[DFT-r2SCAN] Hf4CN3 in #166: crystallographic density Dx = 13.48 g cm⁻³, decomposition energy (negative if stable) = 23 meV per atom, cohesive energy Ec = 7.65 eV per atom, N(EF) = 0.26 per eV per atom
[DFT-r2SCAN] Ti3Zn2O in P4132: shear elastic modulus = 102 GPa, Young's modulus = 249 GPa
[r²SCAN+rVV10] KTlSiSe3 in #12: m*_DOS,e = 1.57 m_0, DOS effective mass md* for holes = 2.89 m_0, smallest splitting between the lowest and next conduction bands near the conduction band minimum = 0.92 eV, minimum directional electron effective mass = 0.57 m_0, electron effective mass in the heaviest direction = 2.37 m_0, energy separation between the CBM and the opposite-spin conduction band edge = 0.00 eV
[r²SCAN+rVV10] ordered ZnSe0.8S0.2 in #160: κL along the highest-κ direction at 300 K (r2SCAN, BTE) = 15.94 W/(m·K)